Relaxed structures from a DFT study of Mn substituting for Co at the Σ9 (221)[1-10] symmetric tilt grain boundary in fluorite CoSi2

They can include metastable forms and reference structures, such as a clean host or a free molecule. Learned potentials proposed many of the starting structures, and made any amorphous part.

A periodic cell (Co83MnSi168, net moment 2.2 μB), relaxed in r2SCAN with the first 42 atoms held:
252
Lattice="11.276 0 0 0 11.276 0 0 0 24.9794" pbc="T T T"
Si 0.94 6.16 0.242
Si 4.698 6.16 0.242
Si 8.457 6.16 0.242
Co 2.819 4.987 0.597
Co 6.578 4.987 0.597
Co 10.336 4.987 0.597
Si 0.94 3.656 0.816
Si 4.698 3.656 0.816
Si 8.457 3.656 0.816
Si 2.819 9.243 1.074
Si 6.578 9.243 1.074
Si 10.336 9.243 1.074
Co 0.94 8.095 1.354
Co 4.698 8.095 1.354
Co 8.457 8.095 1.354
Si 2.819 6.859 1.876
Si 6.578 6.859 1.876
Si 10.336 6.859 1.876
Si 0.94 1.265 1.994
Si 4.698 1.265 1.994
Si 8.457 1.265 1.994
Si 0.94 6.903 22.986
Si 4.698 6.903 22.986
Si 8.457 6.903 22.986
Si 2.819 1.221 23.104
Si 6.578 1.221 23.104
Si 10.336 1.221 23.104
Co 0.94 2.457 23.626
Co 4.698 2.457 23.626
Co 8.457 2.457 23.626
Si 2.819 3.605 23.905
Si 6.578 3.605 23.905
Si 10.336 3.605 23.905
Si 0.94 9.294 24.164
Si 4.698 9.294 24.164
Si 8.457 9.294 24.164
Co 2.819 10.625 24.382
Co 6.578 10.625 24.382
Co 10.336 10.625 24.382
Si 0.94 0.522 24.738
Si 4.698 0.522 24.738
Si 8.457 0.522 24.738
Co 2.821 0.003 2.102
Co 6.579 0.003 2.103
Co 10.337 0.003 2.102
Si 2.821 4.38 2.747
Si 6.578 4.383 2.748
Si 10.336 4.38 2.747
Si 0.941 9.983 2.703
Si 4.7 9.982 2.712
Si 8.457 9.982 2.713
Co 0.941 3.135 3.106
Co 4.702 3.135 3.109
Co 8.456 3.135 3.109
Si 2.821 1.872 3.571
Si 6.579 1.87 3.574
Si 10.337 1.872 3.571
Si 0.941 7.484 3.605
Si 4.701 7.493 3.613
Si 8.457 7.494 3.614
Co 2.822 6.258 4.07
Co 6.579 6.261 4.077
Co 10.337 6.258 4.071
Si 2.824 10.658 4.403
Si 6.581 10.66 4.407
Si 10.338 10.658 4.403
Si 0.942 4.993 4.507
Si 4.701 4.996 4.508
Si 8.459 4.997 4.508
Co 0.944 9.399 4.858
Co 4.704 9.41 4.879
Co 8.46 9.411 4.879
Si 0.945 2.523 5.349
Si 4.707 2.521 5.353
Si 8.459 2.522 5.353
Si 2.829 8.147 5.373
Si 6.582 8.149 5.381
Si 10.336 8.147 5.374
Co 2.829 1.259 5.76
Co 6.584 1.255 5.766
Co 10.338 1.26 5.759
Si 0.945 11.274 6.161
Si 4.712 11.273 6.215
Si 8.457 11.273 6.216
Si 2.824 5.622 6.263
Si 6.584 5.623 6.274
Si 10.344 5.622 6.263
Co 0.947 4.364 6.736
Co 4.697 4.362 6.736
Co 8.472 4.363 6.736
Si 6.585 3.108 7.134
Si 10.343 3.101 7.149
Si 0.947 8.715 7.057
Si 4.708 8.761 7.095
Si 8.463 8.762 7.096
Si 2.827 3.1 7.15
Co 2.834 7.493 7.588
Co 6.586 7.507 7.595
Co 10.337 7.493 7.59
Si 2.861 0.61 7.951
Si 6.588 0.636 7.993
Si 10.315 0.61 7.951
Si 0.949 6.256 8.061
Si 4.712 6.252 8.064
Si 8.461 6.252 8.065
Co 0.951 10.588 8.318
Co 4.716 10.643 8.422
Co 8.462 10.643 8.422
Si 0.95 3.789 8.923
Si 4.697 3.754 8.924
Si 8.478 3.755 8.924
Si 2.837 9.402 8.854
Si 6.589 9.409 8.885
Si 10.342 9.403 8.854
Si 0.95 1.205 9.434
Co 2.802 2.46 9.447
Co 6.589 2.508 9.386
Co 10.375 2.462 9.443
Si 4.73 1.247 9.747
Si 8.45 1.247 9.749
Si 6.59 6.945 9.768
Si 2.831 6.952 9.766
Si 10.347 6.953 9.767
Co 4.708 5.658 10.349
Co 0.95 5.665 10.353
Co 8.47 5.658 10.351
Si 2.83 4.41 10.479
Si 6.589 4.399 10.483
Si 10.347 4.408 10.479
Si 0.954 10.079 10.564
Si 4.714 10.074 10.631
Si 8.468 10.074 10.631
Co 2.827 8.852 11.134
Co 10.358 8.854 11.135
Co 6.592 8.83 11.15
Si 0.954 7.687 11.414
Si 4.704 7.68 11.415
Si 8.481 7.681 11.416
Mn 0.957 0.92 11.679
Si 6.59 2.006 11.696
Si 2.952 2.172 11.805
Si 10.229 2.164 11.8
Co 4.702 0.68 11.912
Co 8.475 0.678 11.914
Si 2.778 10.807 12.236
Si 10.407 10.812 12.234
Si 6.589 10.773 12.259
Si 2.836 5.085 12.74
Si 6.595 5.098 12.735
Si 10.351 5.085 12.739
Co 0.955 6.277 13.071
Co 4.711 6.275 13.075
Co 8.476 6.276 13.076
Si 2.834 7.606 13.295
Si 6.592 7.607 13.304
Si 10.35 7.606 13.294
Si 4.718 2.034 13.622
Si 8.467 2.034 13.622
Si 0.956 2.086 13.607
Co 2.848 3.209 13.947
Co 6.592 3.18 13.876
Co 10.338 3.208 13.943
Si 0.953 4.439 14.401
Si 4.729 4.431 14.392
Si 8.455 4.43 14.391
Si 2.84 10.002 14.446
Si 10.341 10.002 14.444
Co 0.952 0.001 14.486
Si 6.591 10.011 14.483
Co 4.709 11.27 14.618
Co 8.471 11.27 14.621
Si 2.828 1.28 15.222
Si 6.59 1.284 15.23
Si 10.352 1.28 15.222
Si 0.953 6.892 15.229
Si 4.712 6.893 15.23
Si 8.471 6.893 15.23
Co 2.83 8.145 15.585
Co 6.59 8.138 15.597
Co 10.351 8.146 15.585
Si 0.951 9.417 16.032
Si 6.59 3.784 16.132
Si 4.71 9.403 16.067
Si 8.469 9.402 16.067
Si 2.831 3.796 16.165
Si 10.35 3.796 16.163
Co 0.951 5.031 16.593
Co 4.714 5.024 16.584
Co 8.465 5.024 16.583
Si 0.95 0.612 16.886
Si 4.708 0.612 16.916
Si 8.468 0.612 16.917
Si 2.833 6.291 16.997
Si 6.589 6.285 17.003
Si 10.343 6.291 16.997
Co 2.821 1.854 17.387
Co 6.587 1.865 17.391
Co 10.353 1.854 17.386
Si 2.828 8.751 17.837
Si 6.587 8.751 17.845
Si 10.345 8.751 17.837
Si 0.949 3.128 17.892
Si 4.705 3.123 17.887
Si 8.468 3.123 17.887
Co 0.947 10.02 18.229
Co 4.705 10.013 18.257
Co 8.466 10.013 18.257
Si 2.826 11.264 18.719
Si 6.585 11.267 18.717
Si 10.343 11.264 18.719
Si 0.947 5.654 18.778
Si 4.706 5.651 18.774
Si 8.464 5.651 18.773
Co 2.826 6.905 19.222
Co 6.585 6.903 19.225
Co 10.342 6.905 19.221
Si 2.823 2.515 19.6
Si 6.583 2.517 19.602
Si 10.343 2.515 19.6
Si 0.945 8.173 19.619
Si 4.704 8.166 19.629
Si 8.463 8.166 19.63
Co 0.944 3.778 20.102
Co 4.701 3.776 20.1
Co 8.464 3.776 20.099
Si 0.943 10.639 20.468
Si 4.702 10.64 20.48
Si 8.46 10.641 20.481
Si 2.822 5.029 20.572
Si 6.581 5.026 20.572
Si 10.34 5.029 20.572
Co 2.82 0.626 20.909
Co 6.58 0.628 20.909
Co 10.341 0.626 20.908
Si 0.941 1.86 21.367
Si 4.699 1.859 21.366
Si 8.46 1.86 21.366
Si 2.822 7.512 21.409
Si 6.58 7.512 21.411
Si 10.339 7.512 21.409
Co 0.941 8.776 21.867
Co 4.7 8.776 21.873
Co 8.459 8.776 21.873
Si 2.819 10.021 22.233
Si 6.579 10.021 22.234
Si 10.338 10.021 22.233
Si 0.942 4.346 22.268
Si 4.7 4.345 22.266
Si 8.459 4.346 22.266
Co 2.821 5.641 22.875
Co 6.578 5.64 22.876
Co 10.337 5.641 22.875

A periodic cell (Co83MnSi168, net moment 1.5 μB), relaxed in r2SCAN with the first 42 atoms held:
252
Lattice="11.276 0 0 0 11.276 0 0 0 24.9794" pbc="T T T"
Si 0.94 6.16 0.242
Si 4.698 6.16 0.242
Si 8.457 6.16 0.242
Co 2.819 4.987 0.597
Co 6.578 4.987 0.597
Co 10.336 4.987 0.597
Si 0.94 3.656 0.816
Si 4.698 3.656 0.816
Si 8.457 3.656 0.816
Si 2.819 9.243 1.074
Si 6.578 9.243 1.074
Si 10.336 9.243 1.074
Co 0.94 8.095 1.354
Co 4.698 8.095 1.354
Co 8.457 8.095 1.354
Si 2.819 6.859 1.876
Si 6.578 6.859 1.876
Si 10.336 6.859 1.876
Si 0.94 1.265 1.994
Si 4.698 1.265 1.994
Si 8.457 1.265 1.994
Si 0.94 6.903 22.986
Si 4.698 6.903 22.986
Si 8.457 6.903 22.986
Si 2.819 1.221 23.104
Si 6.578 1.221 23.104
Si 10.336 1.221 23.104
Co 0.94 2.457 23.626
Co 4.698 2.457 23.626
Co 8.457 2.457 23.626
Si 2.819 3.605 23.905
Si 6.578 3.605 23.905
Si 10.336 3.605 23.905
Si 0.94 9.294 24.164
Si 4.698 9.294 24.164
Si 8.457 9.294 24.164
Co 2.819 10.625 24.382
Co 6.578 10.625 24.382
Co 10.336 10.625 24.382
Si 0.94 0.522 24.738
Si 4.698 0.522 24.738
Si 8.457 0.522 24.738
Co 2.82 0.003 2.107
Co 6.579 0.003 2.098
Co 10.337 0.003 2.099
Si 2.819 4.38 2.748
Si 6.576 4.382 2.748
Si 10.339 4.382 2.748
Si 0.941 9.983 2.71
Si 4.7 9.983 2.71
Si 8.458 9.982 2.713
Co 0.94 3.134 3.11
Co 4.7 3.135 3.11
Co 8.458 3.137 3.106
Si 2.821 1.872 3.58
Si 6.579 1.872 3.567
Si 10.338 1.871 3.567
Si 0.943 7.492 3.611
Si 4.697 7.492 3.611
Si 8.458 7.491 3.615
Co 2.82 6.259 4.073
Co 6.573 6.26 4.075
Co 10.344 6.26 4.076
Si 2.822 10.659 4.409
Si 6.582 10.658 4.402
Si 10.339 10.658 4.403
Si 0.945 4.992 4.515
Si 4.696 4.992 4.515
Si 8.459 5.004 4.491
Co 0.943 9.406 4.872
Co 4.703 9.406 4.872
Co 8.461 9.408 4.879
Si 8.461 2.527 5.349
Si 0.948 2.52 5.357
Si 4.699 2.52 5.357
Si 2.824 8.146 5.377
Si 6.583 8.148 5.383
Si 10.339 8.148 5.382
Co 2.824 1.258 5.771
Co 6.586 1.258 5.751
Co 10.338 1.258 5.751
Si 0.94 11.273 6.199
Si 4.709 11.273 6.199
Si 8.463 11.273 6.21
Si 2.824 5.624 6.268
Si 6.567 5.627 6.273
Si 10.357 5.627 6.273
Co 4.684 4.356 6.75
Co 8.463 4.389 6.708
Co 0.966 4.355 6.751
Si 6.59 3.117 7.115
Si 10.336 3.117 7.115
Si 0.946 8.738 7.078
Si 4.704 8.739 7.079
Si 8.464 8.762 7.096
Si 2.826 3.071 7.217
Co 2.826 7.494 7.593
Co 6.586 7.504 7.602
Co 10.343 7.503 7.602
Si 2.828 0.593 7.96
Si 6.617 0.626 7.958
Si 10.316 0.627 7.958
Si 0.947 6.25 8.074
Si 4.707 6.25 8.073
Si 8.464 6.263 8.067
Co 0.931 10.61 8.379
Co 4.726 10.61 8.38
Co 8.467 10.64 8.422
Si 4.687 3.749 8.94
Si 0.968 3.751 8.941
Si 8.466 3.809 8.901
Si 2.829 9.403 8.857
Si 6.598 9.405 8.883
Si 10.337 9.405 8.882
Co 6.625 2.52 9.357
Co 10.309 2.521 9.357
Si 0.823 1.212 9.61
Si 4.835 1.211 9.61
Mn 2.828 2.333 9.642
Si 8.467 1.247 9.759
Si 2.829 6.947 9.771
Si 6.592 6.965 9.781
Si 10.342 6.964 9.781
Co 0.938 5.666 10.36
Co 4.718 5.666 10.357
Co 8.466 5.678 10.374
Si 2.829 4.422 10.508
Si 6.594 4.403 10.471
Si 10.338 4.403 10.473
Si 0.962 10.086 10.606
Si 4.701 10.086 10.607
Si 8.469 10.072 10.63
Co 2.832 8.85 11.142
Co 6.576 8.867 11.163
Co 10.363 8.867 11.162
Si 0.957 7.688 11.426
Si 4.707 7.687 11.424
Si 8.47 7.703 11.435
Si 6.611 2.029 11.682
Si 10.325 2.03 11.682
Co 1.065 0.81 11.773
Co 4.596 0.808 11.773
Co 8.468 0.647 11.924
Si 2.832 2.299 11.959
Si 6.472 10.844 12.234
Si 10.465 10.844 12.233
Si 2.83 10.784 12.258
Si 6.598 5.102 12.723
Si 10.356 5.103 12.725
Si 2.837 5.089 12.784
Co 0.957 6.282 13.086
Co 4.717 6.28 13.085
Co 8.476 6.279 13.077
Si 2.836 7.605 13.305
Si 6.598 7.611 13.303
Si 10.348 7.612 13.304
Si 8.474 2.028 13.6
Si 0.956 2.058 13.593
Si 4.714 2.057 13.591
Co 6.595 3.183 13.864
Co 10.351 3.183 13.865
Co 2.835 3.224 14.012
Si 0.934 4.436 14.408
Si 4.734 4.435 14.408
Si 8.472 4.419 14.372
Si 6.609 10.013 14.443
Si 10.335 10.014 14.443
Si 2.834 9.982 14.456
Co 0.961 11.268 14.509
Co 4.706 11.268 14.51
Co 8.472 0.004 14.656
Si 2.833 1.274 15.227
Si 6.586 1.286 15.209
Si 10.356 1.286 15.209
Si 0.952 6.894 15.243
Si 4.716 6.893 15.242
Si 8.473 6.896 15.227
Co 2.833 8.14 15.601
Co 6.594 8.15 15.587
Co 10.349 8.151 15.588
Si 0.946 9.414 16.041
Si 4.718 9.414 16.041
Si 6.594 3.785 16.122
Si 10.348 3.785 16.123
Si 8.47 9.409 16.072
Si 2.833 3.808 16.205
Co 0.94 5.03 16.601
Co 4.724 5.03 16.601
Co 8.47 5.02 16.568
Si 0.95 0.608 16.886
Si 4.711 0.608 16.886
Si 8.469 0.617 16.922
Si 2.831 6.288 17.003
Si 6.6 6.291 16.996
Si 10.338 6.291 16.996
Co 2.83 1.842 17.392
Co 6.578 1.862 17.375
Co 10.357 1.862 17.375
Si 2.829 8.75 17.843
Si 6.59 8.754 17.84
Si 10.343 8.755 17.84
Si 0.951 3.123 17.891
Si 4.706 3.122 17.891
Si 8.467 3.123 17.876
Co 0.949 10.02 18.236
Co 4.707 10.019 18.236
Co 8.465 10.018 18.262
Si 2.827 11.259 18.723
Si 6.585 11.271 18.714
Si 10.345 11.271 18.713
Si 8.465 5.648 18.764
Si 0.945 5.656 18.784
Si 4.709 5.656 18.784
Co 2.826 6.905 19.227
Co 6.588 6.906 19.221
Co 10.34 6.906 19.221
Si 2.825 2.514 19.603
Si 6.583 2.514 19.593
Si 10.343 2.514 19.593
Si 0.944 8.172 19.621
Si 4.706 8.172 19.621
Si 8.463 8.168 19.63
Co 0.946 3.776 20.102
Co 4.703 3.776 20.102
Co 8.462 3.773 20.092
Si 0.943 10.639 20.471
Si 4.703 10.639 20.471
Si 8.46 10.643 20.483
Si 2.823 5.027 20.575
Si 6.583 5.027 20.569
Si 10.339 5.027 20.569
Co 2.822 0.624 20.91
Co 6.579 0.629 20.907
Co 10.34 0.628 20.907
Si 0.943 1.859 21.367
Si 4.699 1.859 21.367
Si 8.459 1.86 21.364
Si 2.822 7.513 21.411
Si 6.581 7.512 21.409
Si 10.338 7.512 21.409
Co 0.94 8.776 21.869
Co 4.701 8.775 21.869
Co 8.459 8.776 21.874
Si 2.82 10.02 22.233
Si 6.578 10.023 22.233
Si 10.338 10.022 22.233
Si 0.941 4.346 22.267
Si 4.701 4.346 22.267
Si 8.459 4.344 22.262
Co 2.82 5.641 22.877
Co 6.58 5.641 22.874
Co 10.336 5.641 22.875

A slab (Co83MnSi168, net moment 2.2 μB), relaxed in r2SCAN with the first 42 atoms held:
252
Lattice="11.276 0 0 0 11.276 0 0 0 37.57" pbc="T T F"
Si 0.838 6.887 16.794
Si 4.597 6.887 16.794
Si 8.356 6.887 16.794
Si 2.748 1.218 16.913
Si 6.507 1.218 16.913
Si 10.266 1.218 16.913
Co 0.875 2.453 17.428
Co 4.633 2.453 17.428
Co 8.392 2.453 17.428
Si 2.754 3.601 17.701
Si 6.513 3.601 17.701
Si 10.271 3.601 17.701
Si 0.875 9.292 17.97
Si 4.634 9.292 17.97
Si 8.392 9.292 17.97
Co 2.731 10.625 18.199
Co 6.49 10.625 18.199
Co 10.249 10.625 18.199
Si 0.838 0.519 18.541
Si 4.596 0.519 18.541
Si 8.355 0.519 18.541
Si 1.045 6.157 19.025
Si 4.804 6.157 19.025
Si 8.562 6.157 19.025
Co 2.91 4.987 19.367
Co 6.669 4.987 19.367
Co 10.427 4.987 19.367
Si 1.008 3.654 19.596
Si 4.766 3.654 19.596
Si 8.525 3.654 19.596
Si 2.888 9.239 19.865
Si 6.646 9.239 19.865
Si 10.405 9.239 19.865
Co 1.008 8.091 20.138
Co 4.767 8.091 20.138
Co 8.525 8.091 20.138
Si 2.893 6.856 20.653
Si 6.652 6.856 20.653
Si 10.41 6.856 20.653
Si 1.044 1.249 20.772
Si 4.803 1.249 20.772
Si 8.562 1.249 20.772
Si 2.748 5.024 6.491
Si 6.506 5.024 6.491
Si 10.265 5.024 6.491
Co 0.867 6.328 6.803
Co 4.626 6.328 6.803
Co 8.385 6.328 6.803
Si 2.747 7.515 7.315
Si 6.506 7.515 7.316
Si 10.265 7.515 7.315
Si 0.867 1.932 7.374
Si 4.626 1.932 7.374
Si 8.385 1.932 7.374
Co 2.746 3.15 7.701
Co 6.505 3.15 7.701
Co 10.263 3.15 7.701
Si 0.867 4.425 8.098
Si 4.625 4.425 8.098
Si 8.384 4.425 8.098
Si 2.746 10.045 8.155
Si 6.505 10.045 8.155
Si 10.263 10.045 8.155
Co 0.866 11.248 8.526
Co 4.625 11.248 8.526
Co 8.383 11.248 8.526
Si 2.746 1.25 8.993
Si 6.504 1.25 8.993
Si 10.263 1.25 8.993
Si 0.869 6.908 9.006
Si 4.627 6.908 9.006
Si 8.386 6.908 9.006
Co 2.748 8.148 9.487
Co 6.506 8.147 9.487
Co 10.265 8.148 9.487
Si 2.745 3.778 9.894
Si 6.504 3.777 9.894
Si 10.263 3.778 9.894
Si 0.867 9.398 9.897
Si 4.625 9.398 9.897
Si 8.384 9.398 9.897
Co 0.865 5.031 10.329
Co 4.624 5.031 10.329
Co 8.383 5.031 10.329
Si 0.864 0.62 10.74
Si 4.622 0.62 10.74
Si 8.381 0.62 10.74
Si 2.744 6.264 10.802
Si 6.502 6.264 10.802
Si 10.261 6.264 10.802
Co 2.742 1.88 11.198
Co 6.5 1.88 11.198
Co 10.259 1.88 11.198
Si 0.861 3.137 11.651
Si 4.62 3.137 11.652
Si 8.379 3.137 11.652
Si 2.74 8.77 11.697
Si 6.499 8.77 11.697
Si 10.258 8.77 11.697
Co 0.862 10.028 12.105
Co 4.62 10.028 12.105
Co 8.379 10.028 12.105
Si 2.741 0.001 12.517
Si 6.499 0.001 12.517
Si 10.258 0.001 12.517
Si 0.86 5.641 12.553
Si 4.619 5.641 12.553
Si 8.377 5.641 12.553
Co 2.739 6.887 13.025
Co 6.497 6.887 13.026
Co 10.256 6.887 13.025
Si 2.738 2.519 13.41
Si 6.497 2.519 13.41
Si 10.255 2.519 13.41
Si 0.857 8.155 13.439
Si 4.616 8.155 13.439
Si 8.375 8.155 13.439
Co 0.857 3.772 13.885
Co 4.615 3.772 13.885
Co 8.374 3.772 13.885
Si 0.859 10.637 14.316
Si 4.617 10.637 14.316
Si 8.376 10.637 14.316
Si 2.734 5.017 14.364
Si 6.493 5.017 14.365
Si 10.251 5.017 14.364
Co 2.738 0.627 14.717
Co 6.497 0.627 14.717
Co 10.255 0.627 14.717
Si 0.858 1.861 15.167
Si 4.617 1.861 15.167
Si 8.375 1.861 15.167
Si 2.726 7.503 15.214
Si 6.485 7.503 15.214
Si 10.244 7.503 15.214
Co 0.851 8.763 15.686
Co 4.61 8.762 15.686
Co 8.369 8.762 15.686
Si 2.732 10.016 16.049
Si 6.491 10.016 16.049
Si 10.25 10.016 16.049
Si 0.854 4.339 16.059
Si 4.613 4.339 16.059
Si 8.372 4.339 16.059
Co 2.722 5.628 16.666
Co 6.481 5.628 16.668
Co 10.239 5.628 16.666
Co 2.921 11.268 20.898
Co 6.68 11.268 20.894
Co 10.439 11.268 20.899
Si 2.912 4.375 21.517
Si 6.668 4.376 21.519
Si 10.425 4.375 21.517
Si 1.031 9.977 21.511
Si 4.788 9.979 21.504
Si 8.55 9.979 21.504
Co 1.033 3.125 21.875
Co 4.791 3.123 21.882
Co 8.551 3.123 21.883
Si 2.916 1.863 22.359
Si 6.676 1.865 22.352
Si 10.437 1.864 22.36
Si 1.027 7.501 22.401
Si 4.788 7.496 22.399
Si 8.543 7.497 22.399
Co 2.91 6.265 22.844
Co 10.422 6.265 22.845
Co 6.667 6.26 22.851
Si 1.03 5.002 23.24
Si 2.912 10.66 23.205
Si 6.673 10.654 23.198
Si 10.433 10.66 23.206
Si 4.787 4.995 23.261
Si 8.549 4.995 23.262
Co 1.036 9.413 23.69
Co 4.791 9.411 23.675
Co 8.555 9.412 23.675
Si 1.037 2.516 24.119
Si 4.795 2.51 24.13
Si 8.556 2.51 24.131
Si 6.673 8.159 24.144
Si 2.915 8.154 24.155
Si 10.43 8.155 24.157
Co 6.675 1.245 24.538
Co 2.913 1.25 24.553
Co 10.439 1.25 24.554
Si 4.795 0.002 25.013
Si 8.556 0.003 25.013
Si 2.922 5.637 25.042
Si 10.428 5.637 25.043
Si 1.038 11.271 25.038
Si 6.676 5.622 25.05
Co 1.038 4.393 25.436
Co 4.789 4.371 25.476
Co 8.564 4.371 25.477
Si 2.918 3.115 25.91
Si 6.677 3.119 25.883
Si 10.436 3.115 25.912
Si 1.038 8.775 25.921
Si 4.794 8.775 25.906
Si 8.561 8.775 25.907
Co 6.678 7.521 26.346
Co 2.919 7.511 26.366
Co 10.436 7.511 26.366
Si 2.919 0.642 26.775
Si 6.679 0.625 26.766
Si 10.437 0.642 26.776
Si 1.04 6.257 26.823
Si 4.807 6.256 26.816
Si 8.55 6.256 26.818
Co 4.792 10.668 27.233
Co 8.568 10.669 27.234
Co 1.041 10.65 27.27
Si 1.041 3.777 27.568
Si 4.781 3.741 27.686
Si 8.576 3.74 27.687
Si 2.923 9.39 27.683
Si 6.681 9.406 27.656
Si 10.438 9.39 27.684
Co 6.68 2.499 28.089
Co 2.865 2.503 28.162
Co 10.496 2.503 28.164
Si 6.679 6.886 28.549
Si 1.044 1.174 28.573
Si 4.788 1.273 28.564
Si 8.573 1.274 28.565
Si 2.917 6.883 28.564
Si 10.441 6.882 28.564
Co 4.808 5.62 29.031
Co 8.55 5.62 29.034
Co 1.042 5.572 29.051
Si 6.679 4.401 29.384
Si 4.818 10.038 29.435
Si 8.542 10.037 29.435
Si 2.995 4.461 29.5
Si 10.365 4.463 29.502
Si 1.041 10.088 29.532
Co 6.68 8.769 29.846
Co 2.897 8.772 29.893
Co 10.463 8.771 29.893
Mn 1.041 3.145 29.985
Si 1.043 7.528 30.155
Si 4.799 7.574 30.192
Si 8.563 7.574 30.194
Si 6.681 1.831 30.267
Si 2.993 1.917 30.408
Si 10.369 1.914 30.409
Co 4.78 0.666 30.762
Co 8.58 0.666 30.762
Si 3.072 10.566 31.115
Si 10.291 10.567 31.114
Si 6.68 10.662 31.055
